1. PbCdH3F3 in Pmmm: SevenNet-l3i5 (machine-learned potential) (remark: without LO-TO splitting) ω$_{max}$(Γ) 1109 cm⁻¹